Calculated properties

Within DFT (r2SCAN), NaTaN2 (space group #166) is found to have an electronic part of the relative permittivity at the r²SCAN level of 7.78.